Computed values

the reaction CH2NH2* → CH2NH* + H* on Mo/N-terminated β-Mo2N(001) by rev-vdW-DF2 (remark: not checked against measurements; the program warned about an electronic state) -> ΔE_rxn (species adsorbed separately) -0.54 eV
BHOC(CF₃)(CHC(CF₃)(O))(a) → BOC(CF₃)(CHC(CF₃)(O))(a) + H(a) on rhodium(111) by r²SCAN+rVV10//rev-vdW-DF2 (remark: not checked against measurements; the slab's lower magnetic state isn't used) -> ΔE_rxn (species adsorbed separately) -0.10 eV
amorphous SiO2 with 4.1 OH per nm², reaction O-H* + MoO2Cl2 → O-MoO2Cl* + HCl at a full inhibitor layer of acetic acid (bound by AcOH + OH* → C2H3O2* + H2O; 3.4 per nm²), less one molecule per cell,, 1.45 nm² cell by HSE06-D3(BJ)//r²SCAN+rVV10 (remark: not checked against measurements; one patch of a glass that a learned potential made; the separated products may be too high; the slab has a lower form) -> overall energy change of reaction from isolated reactants to isolated products -0.06 eV
the reaction MoO(Cp)* → Mo(Cp)* + O* on Mo(111) by rev-vdW-DF2 (remark: this method puts whole depositions too far uphill) -> ΔE_rxn (species adsorbed separately) -0.27 eV
surface reaction CH₃CH₂OH_ads → CH₃CHOH_ads + H_ads on single-crystal Cu(111) by RPBE//rev-vdW-DF2 (remark: not checked against measurements) -> ΔE_rxn (species adsorbed separately) 1.14 eV
clean Ru(0001), reaction HfCl4 → HfCl3* + Cl* at a full inhibitor layer of HCOOH (bound by HCOOH → CHO2* + ½ H2; 7.6 per nm²), less one molecule per cell,, 1.57 nm² of surface per supercell by optB88-vdW//r²SCAN+rVV10 (remark: not checked against measurements; the inhibitors move aside, over an unknown barrier) -> energy of the adsorbed products relative to the separated reactants -0.60 eV
the reaction Ir(hfac)(CO)2* + O* → Ir(CF3C(O)CC(CF3)O)(CO)2* + OH* on Ir(111), hfac: hexafluoroacetylacetonate by r²SCAN+rVV10//rev-vdW-DF2 (remark: this method puts whole depositions too far uphill) -> ΔE_rxn (species adsorbed separately) 0.13 eV
amorphous Al₂O₃ with 7.2 OH/nm², reaction Mo(CO)6 → Mo(CO)5* + CO at a full inhibitor layer of butylamine (bound by BuNH2 + OH* → C4H10N* + H2O; 3.6 per nm²), less one molecule per cell,, 1.11 nm² of surface per supercell by r²SCAN+rVV10 (remark: not checked against measurements; one patch of a glass that a learned potential made; the separated products may be too high; the slab has a lower form) -> overall energy change of reaction from isolated reactants to isolated products 0.70 eV
clean W(110), reaction Si2Cl6 → Si(SiCl3)Cl2* + Cl* at a full inhibitor layer of aniline (bound by aniline → C6H6N* + ½ H2; 2.0 per nm²), 1.48 nm² of surface per supercell by r²SCAN+rVV10 (remark: not checked against measurements; other bonds change too) -> energy of the adsorbed products relative to the separated reactants -2.54 eV
elementary step NH₂* + O* ⟶ NH* + OH* on Ni-terminated δ-phase Ni₂Si(100) (axes b < a < c) by r²SCAN+rVV10//rev-vdW-DF2 (remark: not checked against measurements) -> ΔE_rxn (species adsorbed separately) 0.55 eV
OH-covered Cu₂O(100) (5.6 bridging OH per nm²), a model for native Cu oxide, reaction Hf(NMe2)4 → Hf(NMe2)3* + NMe2* (Hf(NMe2)4 = tetrakis(dimethylamido)hafnium) at a full inhibitor layer of 3-hexyne (bound by hexyne + H* → C6H11*; 2.8 per nm²), 1.43 nm² of surface per supercell by r²SCAN+rVV10 (remark: not checked against measurements; a product has no bond to the surface, and might desorb; a surface atom is drawn up, over an unknown barrier) -> energy of the adsorbed products relative to the separated reactants 0.57 eV
NH-terminated TiN(111) (a full NH monolayer on the sites of the next N layer), reaction N-H* + MoO2Cl2 → N-MoOCl2(OH)*, 0.93 nm² of surface per supercell by optB88-vdW//r²SCAN+rVV10 (remark: not checked against measurements) -> annealed-surface reaction energy, separated reactants to adsorbed products -1.24 eV
reaction SiI* → I* + Si* on Si-terminated hexagonal MoSi2(10-11) by RPBE//rev-vdW-DF2 (remark: not checked against measurements; the surface itself rearranges) -> ΔE_rxn (species adsorbed separately) -0.12 eV
amorphous Ta2O5 with 4.7 OH per nm², reaction O-H* + hexyne → O-(hexyne·H)* (hexyne = 3-hexyne), 1.27 nm² cell by HSE06-D3(BJ)//r²SCAN+rVV10 (remark: not checked against measurements; one patch of a glass that a learned potential made; the slab has a lower form) -> annealed-surface reaction energy, separated reactants to adsorbed products -1.90 eV
otherwise clean Si(001)-2×1, with its top layer of Ge, reaction BH* → B* + H* (decomposition of an adsorbed fragment; the group's H moves to a surface Ge atom that is two bonds from its site) bridging the two atoms of one dimer (Ge and Ge), 2.36 nm² cell by r²SCAN+rVV10 (remark: not checked against measurements; other bonds change too) -> ΔE_rxn 0.11 eV
dissociation of Si₃H₈* into SiH₃SiHSiH₃* and H* on the Si-terminated TiSi(210) surface (lattice parameters b < c < a) by RPBE//rev-vdW-DF2 (remark: not checked against measurements; an adsorbate has partly split) -> ΔE_rxn (species adsorbed separately) -0.06 eV
reaction Ru(Me-amd)2(CO)* → Ru(Me-amd)(CO)* + Me-amd* on Ru/Si-terminated CsCl-type RuSi(110), Me-amd: N,N'-dimethylacetamidinate by rev-vdW-DF2 (remark: this method puts whole depositions too far uphill) -> ΔE_rxn (species adsorbed separately) -0.18 eV
amorphous Nb2O5, reaction Nb-O + H2O → Nb-OH + H-O of one molecule with one Nb-O bond, at one 2.05 Å bond picked as typical, with the attacked Nb bonded to 7 O, and the leaving O to 2 Nb at an angle of 110° to the bond by PBE0-D3(BJ) on r²SCAN+rVV10 geometries (remark: the same calculation in r2SCAN+rVV10 missed its lab check on reaction energies; a learned potential made the glass; other bonds change too; the search is unsure in glasses with a metal; the attacked bond doesn't fully break) -> ΔEr with respect to the isolated gas molecule and the empty glass host (exothermic if < 0) -0.18 eV